Calculations on an isolated sheet of Br₂CoCrS₂ (P2₁/m, monoclinic) (layer count 1) with HSE03 yield a theoretical bandgap energy of 1.58 eV.
Calculations on CoPS (Pmn2₁, orthorhombic) with PBEsol yield a theoretical bandgap energy of 0.00 eV. In the lab, CoPS (pyrite-type derivative, tetragonal) shows a band gap of 0.4 eV (298 K).
Calculations on a (0001) surface slab of Al₃Cr (≈9 Å thick, Al → Zn substitution at the outermost Al sites) with HSE06 yield a theoretical bandgap energy of 0.00 eV.
With HSE06, we obtain for the (001) surface of HfCoAl2 (Cmcm) (6.6 Å film) a theoretical bandgap energy of 0.00 eV.
Calculations on a (010) surface slab of Br₃CaIn (≈14 Å thick, In → Li substitution at the outermost In sites) with LDA yield a theoretical bandgap energy of 3.12 eV.
Calculations on F₂HfO₆P₂ (P3̄m1, trigonal) with rVV10 yield a theoretical bandgap energy of 4.70 eV.
With HSE06, we obtain for AlAu₂Sc₃Zn₃ (Cm, monoclinic) a theoretical bandgap energy of 0.00 eV.
Calculations on a (1 1 0)-oriented OSY surface (Cmce, orthorhombic) (film 5.1 angstroms in thickness) with PBEsol yield a theoretical bandgap energy of 2.16 eV.
With HSE06, we obtain for a (0 0 1)-oriented Cr₂Hf₃N₅ surface (I4/mmm, tetragonal) (film 10.9 angstroms in thickness) a theoretical bandgap energy of 0.00 eV.
With PBEsol, we obtain for a (0 1 0)-oriented C₄CrHfTi₂ surface (C2/m, monoclinic) (film 6.1 angstroms in thickness) a theoretical bandgap energy of 0.00 eV.
With PBEsol, we obtain for a (1 0 0)-oriented Hg₃Te₄Zn surface (I4̄2m, tetragonal) (film 16.0 angstroms in thickness) a theoretical bandgap energy of 0.74 eV.
Calculations on a (1 1 1)-oriented Ir₃Ru surface (Pm3̄m, cubic) (film 4.4 angstroms in thickness) with LDA yield a theoretical bandgap energy of 0.00 eV.
Calculations on the (001) surface of ZrPtSi2 (Cmcm) (7.8 Å film) with HSE06 yield a theoretical bandgap energy of 0.00 eV.
Calculations on a (1 0 0)-oriented CdHg₂Se₅Zn₂ surface (I4̄m2, tetragonal) (film 4.2 angstroms in thickness) with LDA yield a theoretical bandgap energy of 1.56 eV.
With BEEF-vdW, we obtain for a (1 1 0)-oriented BaCaZn surface (P4/nmm, tetragonal) (film 5.4 angstroms in thickness) a theoretical bandgap energy of 0.00 eV.
With HSE12, we obtain for the (11-20) surface of YScCu2Ga2 (P-3m1) (8.5 Å film) a theoretical bandgap energy of 0.00 eV.